Crystal, System, Method, Remark, Result
a C dangling bond (backed by three Si) near the interface of SiO2 on the polar faces of 4H-SiC, "0.8 Å into the 4H-SiC from interface 2, the C face, (000-1), of 4H-SiC against SiO2, total charge 0, reaction: C• + H2 → C-H + H", r²SCAN + harmonic transition-state theory, one path at one site in one model; only H's modes are counted; no tunnelling; the same calculation in HSE06 missed its lab check, "forward H/D kinetic isotope effect at 125 °C 3.2; forward H/D kinetic isotope effect at 400 °C 2.5; ratio of reverse rate constants for H and D, kr(H)/kr(D), at 125 °C 2.2; ratio of reverse rate constants for H and D, kr(H)/kr(D), at 400 °C 1.8"
regular Si–Si bond near the Si(001)/SiO₂ interface, "0.2 Å into the amorphous SiO2 from interface 2, total charge 0, reaction: Si-Si + HCl → Si-Cl + H-Si", r²SCAN + harmonic transition-state theory, "one path at one site in one model; an end point may not be fully relaxed; more than one step, with one saddle converged; only H's modes are counted; no tunnelling; not checked against measurements", forward H/D kinetic isotope effect at 125 °C 2.8; forward H/D kinetic isotope effect at 400 °C 2.0